Crystal, Space group, Case, Functional, Result
nickel cyanamide (NiCN2), #187, at 4 GPa, r2SCAN, magnetic moment per atom 0.00 μB per atom
BaAg2Si2, #139, -, HSE06, bulk modulus B_0 67 GPa
SrAuSn2Si, #107, -, PBEsol, bulk modulus B_0 69 GPa
TlPSSe2, #71, on the lattice of CsPSSe2, HSE06, calculated minimum direct band gap 2.314 eV
Hg4SeS3, P-43m, -, r2SCAN, Γ-point frequency of the computational cell's topmost phonon branch 257.7 1/cm; mixing energy relative to HgSe and HgS in the F-43m structure 3.802 meV/atom
CsRb2InBr3Cl, #6, -1.6% biaxial strain in the (001) plane, r2SCAN, volume 40.5 Å³/atom
MgYCu2, #225, -, revTPSS, volume 17.8 Å³/atom
lanthanum lutetium oxide (LaLuO3), #62, "+2% uniaxial strain along [100], other dimensions held", PET-OMat-S (machine-learned potential), strain-induced change in total energy 4.559 meV/atom; uniaxial stress (tension positive) 4.920 GPa